DFT results

RS-DDH predicts that tantalum at the titanium position in SnB2TiO6 [R-3] (substituted fraction x = 1/4) has a calculated occupied-unoccupied gap of 0.987 eV, a M_tot per cell of 1 μ_B and a highest spin moment of any atom of 0.694 μ_B.
r2SCAN+D3(BJ)-ATM+SOC predicts that the (001) surface of Ir5Rh4 [Immm] (22.8 Å film) (remark: doubtful: it includes the strain energy of another functional's geometry) has a specific surface energy of 3.3 J m-2.
PBEsol gives ruthenium at the tantalum position in double perovskite strontium aluminum tantalate [Fm-3m] (substituted fraction x = 1/4) a M_tot per cell of 3 μ_B.
r2SCAN predicts that a (1 1 0) slab of SrInP [P4/nmm] (9.1-Å-thick slab) has a mean nearest-neighbour distance of 2.644 angstrom, an extent of the slab's atomic coordinates along the surface normal of 6.303 angstrom and a min. internuclear distance of 2.439 angstrom.